Calculated properties

AsN (P213, cubic)
functional: r²SCAN+rVV10
magnetic moment per atom: 0.0 μB per atom

TmCoSi (P4/nmm)
functional: r²SCAN
remark: 4f moments left out
magnetic moment per atom: 0.0 μB per atom

Lu31YO64 (Cm, monoclinic)
functional: r²SCAN
magnetic moment per atom: 0.0 μB per atom

NaZr3Te6 (P-3m1)
functional: rev-vdW-DF2
magnetic moment per atom: 0.0 μB per atom